Calculated properties

formula  symmetry  system  theory  remark  hole effective mass m_h* harmonically averaged over directions [m_0]
Ba₂Sc₂O₅  P4/mmm  -  TASK  doubtful  1.196
In2B3N5  I-4m2  at 2 GPa  HSE06  doubtful  0.619
PbH₃Br  Cmc2₁  under an applied pressure of 7.5 GPa  rev-vdW-DF2  doubtful  0.649
SrMg₂P₂  I4/mmm  -  LMBJ  -  0.547
N  C2/m  under an applied pressure of 2 GPa  HLE16  doubtful  5.299
CdPbSeTe  P4/nmm  -  r²SCAN  -  0.241
Ti2RuNiBi2  I-42d  on the lattice of Ti2RuNiSb2  r²SCAN  -  0.666
C₁₂H₈AgN₅O₃  C2  -  r2SCAN+D3(BJ)  -  3.980